Computed values

When hexagonal-diamond Ge in P6₃/mmc (-1.2% biaxial strain in the (0001) plane) is calculated with GGA-PBEsol, the energy relative to the unstrained cell is 3.746 meV/atom and the mean in-plane stress, positive in tension is -2.192 GPa.
We ran PET-MAD-S 1.6 (machine-learned potential) on KLaC2O6 in Cm (-1.5% biaxial strain in the (001) plane) and found that its energy relative to the unstrained cell is 1.802 meV/atom and its mean in-plane stress, positive in tension is -1.412 GPa.
We ran EAM (force field) on W (-1.5% biaxial strain in the (110) plane, other dimensions held) and found that its energy relative to the unstrained cell is 17.16 meV/atom and its mean in-plane stress, positive in tension is -13.51 GPa.
When h-BN (-3% biaxial strain in the (0001) plane, other dimensions held) is calculated with rev-vdW-DF2, the energy relative to the unstrained cell is 58.98 meV/atom and the mean in-plane stress, positive in tension is -37.34 GPa.